Task: estimate the r²SCAN result for an As_{V} center (12-fold site) in tetragonal B2 V3 (P4/mbm, no. 127) (1 of 18 replaced).
Answer: cell length a 5.700 Å, c-axis lattice parameter 3.013 Å, doped-site bond distance d_avg, averaged over the 12 nearest neighbours 2.534 Å and per-atom volume change ΔV/V0 0.197 %

Task: estimate the r²SCAN result for body-centered cubic gold.
Answer: cell length a 3.279 Å